{"formula": "cubic Ba2ZrSnO6", "sg": "Fm-3m, #225", "xc": "GGA-PBEsol", "remark": "doubtful: the cell and its end members may not have kept one structure", "BaSnO3–BaZrO3 mixing energy (Pm-3m endmembers as reference) [meV per atom]": -28.93}